DFT results

Crystal, Space group, Method, Mean distance from K to its 8 nearest neighbours [Å]
Cs₄KRb₃Cd₈Sb₄As₄, P1, HSE06, 3.580